First-principles data

SiICH3 adsorbed on the Si-terminated (10-11) surface of hexagonal MoSi2 / r2SCAN+rVV10//rev-vdW-DF2 (remark: the same calculation in rev-vdW-DF2 missed its lab check) / formation energy referenced to gas-phase CH4, SiH4, HI and H2 -1.76 eV
amorphous InGaZnO4, Ga atom (with a share of the trapped electrons; neighbours O at 1.87, 1.93, 1.97 and 2.28 Å; nearest metal Ga at 2.51 Å; 1.59 Å from the defect) at an O vacancy (charge 0; the missing O was bonded to 1 In and 2 Ga; nearest metals Ga at 1.6 Å, Ga at 1.8 Å, In at 2.3 Å, Zn at 2.9 Å and Zn at 3.0 Å) / LAK ΔSCF on r2SCAN geometries (remark: not checked against measurements; a learned potential made the glass) / Ga 2p BE shift vs. mean Ga BE of the defect-free film -0.40 eV
β-Si3N4(0001) with 6.0 NH2 and 6.0 NH per nm², reaction N-SiH2(NEt2)* + H → N-SiH2(NEtCHMe)* + H2 (hydrogen abstraction by a radical; following N-H* + SiH2(NEt2)2 → N-SiH2(NEt2)* + HNEt2; the grafted Si is bonded to one NH of the surface), 1.50 nm² cell / rev-vdW-DF2//r2SCAN+rVV10 (remark: not checked against measurements; no saddle was found) / overall barrier height, largest energy difference between any state and a later, higher one, counting desorption 0.05 eV
one Mg atom on unsupported monolayer h-BN with a di-vacancy defect, at the transition state for passing through / r2SCAN+rVV10 / out-of-plane distance from the center plane of the sheet 0.00 Å / Bader charge on the Mg atom 1.66 e / Mg magnetic moment (Hirshfeld) 0.00 μB / total magnetization 0 μB / r_min(Mg–N) 1.87 Å / r_min(Mg–B) 2.30 Å
polar o-ZrO2 with 12.5% of the cations replaced by Y and 3.12% of the O sites left vacant as compensation, stress-free, one quasi-random Zr28Y4O62 cell, single domain, axis 1 the long one and 3 along the polarization as counted from fluorite / PBEsol (remark: not checked against measurements; a more distorted form of the stress-free polar phase is lower) / stiffness coefficient C44 67 GPa / stiffness coefficient C55 65 GPa / stiffness coefficient C66 95 GPa
cubic boron arsenide (F-43m, #216), S-on-As substitution, charge +1, no free-carrier scattering, 1e20 defects/cm³ / r2SCAN + T-matrix and Boltzmann transport (remark: this method missed its lab check on dopants that give free carriers) / avg. phonon-defect scattering rate (ΔM only, f = 1.5 THz) 0.070 ns⁻¹ / avg. phonon-defect scattering rate (ΔM only, f = 2 THz) 0.22 ns⁻¹ / avg. phonon-defect scattering rate (ΔM only, f = 3 THz) 1.2 ns⁻¹ / avg. phonon-defect scattering rate (ΔM only, f = 4 THz) 4.4 ns⁻¹ / avg. phonon-defect scattering rate (ΔM only, f = 6 THz) 31 ns⁻¹ / avg. phonon-defect scattering rate (ΔM only, f = 8 THz) 49 ns⁻¹
Si(100)-(2×1), with one H on each dimer atom, etch step (*Ge)2(*GeH)SiH + F2(g) → (*Ge)2SiHF + *GeHF (F2 breaking the Si-Ge dimer bond; Ge in place of three of the site's Si neighbours), 1.18 nm² cell / HSE06-D3(BJ)//r2SCAN+rVV10 (remark: not checked against measurements) / reaction energy from the separated reactants to the product -6.88 eV / energy of reaction at the most stable site found, referenced to the separated reactants -7.01 eV
β-ZrF4 (100) surface, reaction Zr(OCH3)2* + F* + Si(CH3)3(OCH3)(g) → Zr(OCH3)3* + SiF(CH3)3(g) at a top Zr atom (originally bonded to 6 F), 1.54 nm² cell / HSE06-D3(BJ)//r2SCAN+rVV10 (remark: not checked against measurements; a state may be metastable) / ligand uptake energy (negative = exothermic) -0.03 eV
ligand exchange reaction [Cu(H2O)6]²⁺ + C3H3NS → [Cu(C3H3NS)(H2O)5]²⁺ + H2O in water, ligand, in any protonation state: thiazole / r2SCAN-D4/SMD//B3LYP-D4 with 12 explicit outer waters (remark: the same calculation in ωB97M-V/SMD missed its lab check; the method's mean absolute error on like measurements is 1.9 log units) / common logarithm of the equilibrium binding constant at 25 °C 3.5
reaction TiCpNCl3* → TiCpNCl2* + Cl* on N/Ti-terminated TiN(100) / harmonic transition-state theory on rev-vdW-DF2 (remark: this method missed its lab check on barriers) / 200 °C forward rate constant, log10(k/s⁻¹) 8.5 / 300 °C forward rate constant, log10(k/s⁻¹) 9.3 / 400 °C forward rate constant, log10(k/s⁻¹) 9.9 / log10 k_b (s⁻¹ per site, unit coverages) at 300 °C 8.0
bare Ta(110), ordered monolayer of the thiol C6H6S (R-SH → RS* + ½ H2, R = phenyl), 3.72 molecules per nm², 2 per cell / rev-vdW-DF2 (remark: this kind of calculation missed its lab check; such changes were mostly too negative; a packing with broken molecules is lower, so the layer may not last) / ΔΦ -1.87 eV
formation of the MoSF2⁺/F⁻ ion pair in electron collisions with free MoSF3 molecules / CCSD(T)//ωB97X-D3(BJ) (remark: not checked against measurements; some of this molecule's thresholds have a large triples correction) / thermochemical threshold E_th(0 K) 10.16 eV
Rh2Si (Pnma, #62), (1 0 2) facet, outer planes as cut: Rh/Rh/Rh/Rh at depths of 0.0/0.5/0.9/1.1 Å, axes: 5.5 × 3.9 × 7.4 Å / r2SCAN+rVV10//rev-vdW-DF2 (remark: not checked against measurements) / work function 4.7 eV
CH3CHNCH3 on MnP-type RhSi(011), Si-terminated, in the b < a < c axis setting / detailed balance with unit sticking on RPBE//rev-vdW-DF2 (remark: the same calculation in rev-vdW-DF2 missed its lab check on binding energies) / desorption rate constant at 200 °C, log10(k/s⁻¹) 11.3 / desorption rate constant at 300 °C, log10(k/s⁻¹) 12.2 / desorption rate constant at 400 °C, log10(k/s⁻¹) 12.9
tungsten (W) (Im-3m, #229), H atoms randomly occupying interstitial sites, 3.0 per 100 lattice sites / PBEsol / density of states at the Fermi level 0.48 states/(eV atom)
clean (110) facet of Mo, H2 adsorbed on a full inhibitor layer of benzaldehyde (bound by benzaldehyde → C7H5O* + ½ H2; 2.0 per nm²), 1.54 nm² cell, gas at 10 Pa / transition-state theory on optB88-vdW//r2SCAN+rVV10 (remark: r2SCAN+rVV10 missed its lab check on layers' densities and losses) / base-10 logarithm of the equilibrium fractional coverage of the intact adsorbate at 250 °C, without reactions -8.8
gas-phase reaction BH2(NiPr2) → BH2(NHiPr) + propene / transition-state theory on r2SCAN-D4//PBE0-D3(BJ) (remark: not checked against measurements) / common logarithm of the unimolecular rate coefficient in the high-pressure limit (s⁻¹), 200 °C -20.8 / common logarithm of the unimolecular rate coefficient in the high-pressure limit (s⁻¹), 300 °C -14.6 / common logarithm of the unimolecular rate coefficient in the high-pressure limit (s⁻¹), 400 °C -10.3
α-cristobalite SiO2(101) slab bearing 4.9 NH2 per square nanometer of surface, band of the symmetric N-H stretch of weakly hydrogen-bonded NH2 bonded to Si (the lower in wavenumber of 2 such; 4 modes per cell) at the reacting site before the step N-H* + HfCl4 → N-HfCl3* + HCl, 1.6 nm² cell / r2SCAN+rVV10 (remark: not checked against measurements; one of several forms of this termination) / out-of-plane IR intensity per cell 17 km/mol
tetragonal P42/nmc HfO2 with Sn substituting 6.25% of the cations, clamped to the polar phase's (001) plane at -2% biaxial strain, in its own lowest orientation, one quasi-random Hf30Sn2O64 cell / r2SCAN+rVV10 (remark: not checked against measurements; the tetragonal cell is distorted, and is tetragonal only on average) / ⟨ε_∞⟩ 4.67
the reaction CHCHCCHCHC* + O* → CCHCHCCHC* + OH* on Ru(10-11) / rev-vdW-DF2 (remark: not checked against measurements) / Δ_rE for separately adsorbed species 0.07 eV
gaseous AuCl(C2H4)⁺, doublet, cation of: chloro(ethylene)gold / ωB97X-D3(BJ) / ZPE 1.504 eV / lowest vibrational frequency in the harmonic approximation 58 1/cm / highest normal-mode frequency (harmonic) 3260 1/cm
the gas-phase reaction Ga(allyl)Cl2 → GaCl2 + allyl / ωB97M(2)//PBE0-D3(BJ) (remark: not checked against measurements) / bond strength as the dissociation enthalpy at T = 298 K 250.9 kJ/mol
Mg-doped wurtzite ZnO with Mg on 33.3% of cation sites, stress-free, one quasi-random Zn32Mg16O48 cell / LDA (remark: not checked against measurements) / stiffened longitudinal acoustic velocity along c 6.89 km s⁻¹
amorphous In-Ga oxide (In:Ga = 3:1), O atom (bonded to 4 In; 3.56 Å from the defect) at interstitial H (charge +1; as a hydroxyl; nearest metals In at 2.6 Å, In at 2.7 Å, In at 2.8 Å, Ga at 2.9 Å and In at 3.5 Å) / HSE06 on r2SCAN geometries (remark: such values missed their lab check; a learned potential made the glass) / ¹⁷O QCC (C_Q) 3.00 MHz